[r2SCAN ΔSCF] cubic InP [F-43m], defect pair of a magnesium substitutional on indium and hydrogen at an interstitial site, charge 0, atom: P with 1 Mg at 2.45 Å and 3 In at 2.54 to 2.55 Å, 2.4 Å from the defect (remark: such values missed their lab check, which had only other elements; one k-point can split like atoms by about 0.3 eV): binding-energy shift of the P 2p photoemission peak from its position in the defect-free material = -0.29 eV, initial-state P 2p binding-energy shift with respect to the pristine crystal = -0.40 eV, final-state term of the P 2p CLS (referenced to the defect-free bulk) = 0.11 eV
[PBEsol ΔSCF on r2SCAN geometries] hafnon (HfSiO4), defect pair of a lanthanum substitutional on hafnium and a phosphorus substitutional on silicon, charge 0, atom: P with 4 O at 1.53 to 1.55 Å, part of the defect (remark: such values missed their lab check, which had only other elements): ΔE_B(P 2p) relative to P_Si (q = +1) = -0.47 eV